First-principles data

CuNiSn4 (space group P4/mmm) by r2SCAN → electron-phonon resistivity at 300 K 11.2 μΩ·cm
MoCu3 (space group P63/mmc), using the MoIr3 cell parameters by r2SCAN → electron-phonon resistivity at 300 K 87.4 μΩ·cm